DFT results

Within HSE06-D3(BJ)//r²SCAN+rVV10, dimethylamine adsorbed on a full inhibitor layer of (dimethylamino)trimethylsilane (bound by SiMe3(NMe2) + H* → SiC3H9* + C2H7N; 0.7 per nm²) on methylated a-SiO$_{2}$ representing SiOCH, with surface densities of 2.8 nm⁻² for Si-CH$_{3}$ and 1.4 nm⁻² for OH (1.45 nm² surface unit cell) (remark: r2SCAN+rVV10 missed its lab check on layers' densities and losses; one patch of a glass that a learned potential made; the slab may have a lower form) is found to have a molecular ΔE$_{ads}$ (negative for binding) of -0.38 eV. Within r²SCAN+rVV10, MoCl5 adsorbed on hydroxyl-covered (-111) face of monoclinic-phase HfO$_{2}$ with 2.3 singly coordinated and 2.3 bridging OH species per nm² (1.31 nm² surface unit cell) (remark: not checked against measurements; includes a rearrangement of the surface) is found to have a molecular ΔE$_{ads}$ (negative for binding) of -3.24 eV. (1,3-cyclohexadiene)(methylcyclopentadienyl)iridium adsorbed on amorphous Si3N4 with 4.3 NH2 and 4.3 NH per nm² (1.16 nm² cell) was studied in rev-vdW-DF2//r²SCAN+rVV10 (remark: not checked against measurements; one patch of a glass that a learned potential made; the slab has a lower form), where its molecular ΔE$_{ads}$ (negative for binding) equals -0.82 eV. Within optB88-vdW//r²SCAN+rVV10, H2O adsorbed on a full inhibitor layer of trimethylamine (bound by NMe3 → C3H8N* + ½ H2; 3.2 per nm²) on bare Ru(0001) (1.57 nm² cell) (remark: r2SCAN+rVV10 missed its lab check on layers' densities and losses; includes a rearrangement of the surface) is found to have a molecular ΔE$_{ads}$ (negative for binding) of -0.54 eV. H2 adsorbed on amorphous Al2O3 with 7.2 OH per nm², carrying the product of O-H* + Ru(C6H6)(chd) → O-Ru(C6H6)(chd·H)* (1.11 nm² cell) was studied in r²SCAN+rVV10 (remark: not checked against measurements; one patch of a glass that a learned potential made; the slab has a lower form), where its molecular ΔE$_{ads}$ (negative for binding) equals -0.12 eV. Within rev-vdW-DF2//r²SCAN+rVV10, (cyclopentadienyl)tris(dimethylamido)zirconium adsorbed on a full inhibitor layer of butanethiol (bound by BuSH → C4H9S* + ½ H2; 6.1 per nm²) on clean W(110) surface (1.48 nm² surface unit cell) (remark: not checked against measurements) is found to have a molecular ΔE$_{ads}$ (negative for binding) of -0.45 eV. Bis(ethylcyclopentadienyl)ruthenium adsorbed on a full inhibitor layer of butanethiol (bound by BuSH → C4H9S* + ½ H2; 5.9 per nm²) on clean Cu(100) surface (1.01 nm² surface unit cell) was studied in optB88-vdW//r²SCAN+rVV10 (remark: not checked against measurements; crowded by its periodic images), where its molecular ΔE$_{ads}$ (negative for binding) equals -0.95 eV. H2O adsorbed on a full inhibitor layer of bis(dimethylamino)dimethylsilane (bound by SiMe2(NMe2)2 + H* → SiC4H12N* + C2H7N; 2.0 per nm²) on model native oxide of Mo: a-MoO$_{3}$, 4.1 OH nm⁻² (1.46 nm² surface unit cell) was studied in HSE06-D3(BJ)//r²SCAN+rVV10 (remark: r2SCAN+rVV10 missed its lab check on layers' densities and losses; one patch of a glass that a learned potential made), where its molecular ΔE$_{ads}$ (negative for binding) equals -0.81 eV. Within r²SCAN+rVV10, MoO2Cl2 adsorbed on a full inhibitor layer of methanesulfonic acid (bound by MeSO3H → CH3SO3* + ½ H2; 5.6 per nm²), less one molecule per cell, on bare TiN(100) (1.78 nm² cell) (remark: not checked against measurements; its electronic state is in doubt) is found to have a molecular ΔE$_{ads}$ (negative for binding) of -1.89 eV. MoO2Cl2 adsorbed on a full inhibitor layer of (dimethylamino)dimethyl(3,3,3-trifluoropropyl)silane (bound by SiMe2(C2H4CF3)(NMe2) → SiC7H15NF3* + ½ H2; 2.0 per nm²) on bare Mo(110) (1.54 nm² cell) was studied in r²SCAN+rVV10 (remark: not checked against measurements; the adsorbed precursor is ionized, so this holds only at about one per cell), where its molecular ΔE$_{ads}$ (negative for binding) equals -0.85 eV. H2O adsorbed on a full inhibitor layer of butylphosphonic acid (bound by BuPO3H2 + H* → PC4H10O3* + H2; 5.1 per nm²) on Si(100)-(2×1) with two H per dimer, one on each dimer atom (1.18 nm² surface unit cell) was studied in r²SCAN+rVV10 (remark: this method missed its lab check on layers' densities and losses), where its molecular ΔE$_{ads}$ (negative for binding) equals -0.43 eV. Within optB88-vdW//r²SCAN+rVV10, bis(ethylcyclopentadienyl)ruthenium adsorbed on a full inhibitor layer of acetic acid (bound by AcOH + OH* → C2H3O2* + H2O; 3.8 per nm²) on disordered RuO2 layer on Ru(0001), with 3.8 OH per nm² (a model of ruthenium's native oxide) (1.57 nm² cell) (remark: not checked against measurements; its electronic state is in doubt; one patch of a glass that a learned potential made) is found to have a molecular ΔE$_{ads}$ (negative for binding) of -1.36 eV. Dimethylbis(methylcyclopentadienyl)hafnium adsorbed on clean Co(0001) surface (1.47 nm² surface unit cell) was studied in rev-vdW-DF2//r²SCAN+rVV10 (remark: this method missed its lab check on desorption), where its molecular ΔE$_{ads}$ (negative for binding) equals -1.18 eV. H2 adsorbed on a full inhibitor layer of pyridine (bound by pyridine → C5H4N* + ½ H2; 5.2 per nm²) on clean c-TaN(100), distorted (1.54 nm² surface unit cell) was studied in rev-vdW-DF2//r²SCAN+rVV10 (remark: r2SCAN+rVV10 missed its lab check on layers' densities and losses; its electronic state is in doubt; the ideal slab's distortion is peculiar to this cell), where its molecular ΔE$_{ads}$ (negative for binding) equals -0.05 eV. Tris(acetylacetonato)ruthenium adsorbed on bare TiSi$_{2}$(001) in the C54 phase (1.57 nm² surface unit cell) was studied in r²SCAN+rVV10 (remark: not checked against measurements; crowded by its periodic images; the adsorbed molecule has a nearly broken bond; the slab has a lower form), where its molecular ΔE$_{ads}$ (negative for binding) equals -6.63 eV. Within HSE06-D3(BJ)//r²SCAN+rVV10, bis(ethylcyclopentadienyl)ruthenium adsorbed on a full inhibitor layer of 3-hexyne (bound by hexyne + H* → C6H11*; 2.8 per nm²) on OH-terminated wz-CoO(0001), 5.7 bridge-bonded OH per nm², a model for cobalt's native oxide (1.40 nm² surface unit cell) (remark: not checked against measurements) is found to have a molecular ΔE$_{ads}$ (negative for binding) of -0.65 eV.